| Crystal | Functional | Reaction energy [eV] |
|---|---|---|
| (H3C)3Si–OCH3 + HF | CCSD(T) at the basis limit | -0.422 |
| F(H3SiO)2Si-OCF3 fragmentation with release of COF2 | MP2 (Psi4, basis: jun-cc-pV(Q+d)Z) | -0.180 |
| F3Si-CF3 fragmentation with release of CF2 | B3LYP-D4 (Psi4) | 0.541 |
| HF reaction at F2Si in the hydrogen-capped cyclic Si3O3 cluster | CCSD(T) (PySCF, basis: def2-TZVPD, threshold: 0.0001) | -0.462 |
| F3Si-OCF3 fragmentation with release of COF2 | MP2 (PySCF, basis: jun-cc-pV(Q+d)Z) | -0.274 |
| F2(H3SiO)Si-CF3 fragmentation with release of CF2 | CCSD(T) at the basis limit | 0.442 |
| (HO)3Si–OSi(OH)3 + HF | MP2 (PySCF) | -0.032 |
| F3Si-OCF2CF3 fragmentation with release of CF3COF | ωB97M-V (Psi4, def2-TZVPD) | -0.094 |